Calculated properties

La₅NSe₄(310) surface (space group I4/m, #87)
functional: DFT-r2SCAN
vacuum work function: 2.24 eV

Pd₄Hg₅Sb(021) surface (space group Cmmm, #65)
functional: DFT-r2SCAN
vacuum work function: 4.52 eV

BaPd2Bi2 (space group P21/m), (100) surface
functional: r²SCAN+rVV10
vacuum work function: 3.81 eV

MgVRuIr (space group F-43m), (110) surface
functional: DFT-r2SCAN
vacuum work function: 4.41 eV